Simulation summary

an Al vacancy near the Si3N4/polar-Al0.25Ga0.75N interfaces (in Al0.25Ga0.75N, 3.9 Å from interface 2 (Al0.25Ga0.75N (000-1), N face, against Si3N4), 4 N neighbours) was studied in HSE06 (remark: one site in one model; a nearby site is lower; a lower state of another sort isn't counted; this method missed its lab check), where its ε(-1/-2) − E_VBM, Al0.25Ga0.75N equals 2.13 eV, its energy from the -1/-2 defect transition level up to the Al0.25Ga0.75N CBM equals 1.59 eV, its (-1/-2) charge transition level above the VBM of amorphous Si3N4 equals 1.70 eV and its E_CBM(a-Si3N4) − ε(-1/-2) equals 2.74 eV.
Within HSE06, a near-interface V_N–O defect in the Al2O3/Al0.25Ga0.75N(0001) stack (1.5 Å deep in Al0.25Ga0.75N, interface 1, Ga-face (0001) Al0.25Ga0.75N/Al2O3) (remark: one site in one model; a metastable level; this method missed its lab check) is found to have an ε(0/-1) − E_VBM, Al0.25Ga0.75N of 3.55 eV.
Within HSE06, a near-interface Ga dangling bond (3 × N back bonds) with OH added, SiO2 on polar Al0.25Ga0.75N faces (Al0.25Ga0.75N side of interface 1 with SiO2 (Al0.25Ga0.75N(0001), metal polarity), distance 0.6 Å) (remark: one site in one model; one charge is only metastable; a lower structure may be missing; the passivant also bonds to other atoms; this method missed its lab check) is found to have an ε(+1/0) − E_VBM, Al0.25Ga0.75N of -0.22 eV.